compound  case  functional  remark  energy referenced to fluorine adsorbed on the surface [eV]
subsurface fluorine occupying an interstitial position in Si-terminated tetragonal WSi2(112)  F coverage 9.7 atoms/nm² (8 per cell), most weakly bound atom at its most stable site 2.15–4.3 Å below the surface, the rest staying adsorbed  RPBE on rescaled rev-vdW-DF2 geometries  the same calculation in rev-vdW-DF2 missed its lab check on pure metals; metastable, as a structure with a displaced host atom lies lower; reference state: metastable, as a structure with another adatom moved lies lower  5.03
subsurface interstitial F under the Ni-terminated δ-Ni2Si(100) surface  axes b < a < c, the most weakly bound atom of an adsorbed layer of 9.6 F atoms/nm² (5 per cell), with the others left on the surface, most stable site up to 2.15 Å deep  RPBE on rescaled rev-vdW-DF2 geometries  the same calculation in rev-vdW-DF2 missed its lab check on pure metals; the layer reconstructs the surface, and other reconstructions may be lower; a whole plane shifted sideways, so it may depend on the slab's size; reference state: metastable, as a structure with another adatom moved lies lower  2.57
subsurface interstitial F under the Sc-terminated ScSi(010) surface  axes c < a < b, the most weakly bound atom of an adsorbed layer of 5.2 F atoms/nm² (3 per cell), with the others left on the surface, most stable site 2.15 to 4.3 Å deep  r2SCAN+rVV10 on rescaled rev-vdW-DF2 geometries  the same calculation in rev-vdW-DF2 missed its lab check on pure metals  1.11